Computed values

BeCaO₂ (I4̄2d), neutral oxygen-site vacancy (V_O) / r2SCAN / change in net spin moment caused by a single vacancy 0.00 μ_B
MgHgSeS (R3m), interstitial Ag / r2SCAN+rVV10 / excess volume of the cell with one added Ag atom over the pristine cell 21.0 Å3 / net spin moment change of the simulation cell after inserting one silver atom 0.00 μ_B
SnIn₂ZnO₆ (R3), (011̄2)-oriented surface / r2SCAN / γ_surf 1.37 J/m²
L12 In₃Y, (111)-oriented surface / r2SCAN / γ_surf 0.68 J/m²
RuHfGe₂ (Pbam) / r2SCAN / bulk modulus K 177 GPa
CaFe2O4-type strontium yttrium oxide, calcium replacing yttrium (Ca_Y) / r2SCAN, against HSE06's band edges / trap depth of the deepest defect level, relative to the nearest band edge 0.97 eV / acceptor ionisation energy (EA − EV) 0.97 eV
Ru₃YB₂ (P6/mmm) / r2SCAN / E_form -0.51 eV per atom
PtTm₄Ge₃ (Pmm2), (110)-oriented surface / r2SCAN / γ_surf 1.11 J/m²
Pd5In2Al (Pbam) / r2SCAN / average vacancy-set energy 0.98 eV
Zn₁₆Mg₁₆SeS₃₁ (Imm2) / r2SCANh / E_form -1.33 eV per atom
NiAsO₃ (P1), copper in an interstitial position (Cuᵢ) / r2SCAN (remark: may include the filling of a band) / binding energy of an extra copper atom to the host lattice -2.57 eV
NbIn₂₀Au₃Se₃₂ (Cm) / r2SCAN+rVV10 / E_form -0.57 eV per atom
AlLa₃Se₆ (Cmc2₁) / DD-r2SCANH with spin-orbit coupling / calculated bandgap energy 3.04 eV
Ti₂ZrN (P6₃/mmc) / r2SCAN / E_form -1.00 eV per atom
Zr₄HfO (C2/c) / r2SCAN / E_form -1.00 eV per atom
rock-salt TiN (Fm-3m), (100) surface / the study of adsorption in HSE06 (starting from r2SCAN's structures) / hydrogen adsorption energy calculated with the HSE06 hybrid functional 0.13 eV / nitrogen adsorption energy calculated with the HSE06 hybrid functional 1.14 eV / HSE06 adsorption energy difference ΔE_H* − ΔE_N* -1.01 eV
ZrAgIn (F-43m) / r2SCAN / net spin moment 0.00 μB per atom
calcium fluoride (CaF₂) (Fm3̄m) / RPA on RPBE's orbitals, for r2SCAN's lowest face / RPA surface energy 0.48 J/m²
wurtzite aluminum nitride (P6₃mc) / r2SCAN+rVV10 / minimum CB to CB+1 separation ΔE_min around the CBM 2.57 eV / lightest principal electron mass 0.31 m0 / effective electron mass mn* in the direction of largest mass 0.32 m0 / splitting between the spin-up and spin-down conduction band minima 0.00 eV / energy of the next band above the CBM at the same k-point, relative to the CBM 2.65 eV / minimum energy spacing between the highest and second-highest valence bands near the band edge 0.13 eV
calcium trisulfide (CaS₃) (P4̄2₁m) / HSE06 / calculated bandgap energy 2.59 eV
ilmenite CdSnO3 (R-3), neutral O vacancy / r2SCAN / change in net spin moment caused by a single vacancy 0.00 μ_B
C49 titanium disilicide (Cmcm), face: (0 1 0) / r2SCAN / E_surf of the energetically most favourable (010) termination 1.80 J/m² / Φ_(010) (most stable termination) 4.18 eV
InCdPS (R3m), chromium replacing indium (Cr_In) / the study of a defect (r2SCAN+rVV10, along one configuration coordinate) / defect luminescence FWHM at 300 K 0.30 eV / Huang-Rhys factor of the defect 8.8
LaSr₂SbO₆ (P2₁/c) / an estimate of Ce³⁺'s light (r2SCAN+U ΔSCF and a learned potential's force constants) / estimated Stokes shift of the Ce³⁺ emission 0.26 eV / est. emission FWHM per band (Ce³⁺ doublet, 300 K) 236 meV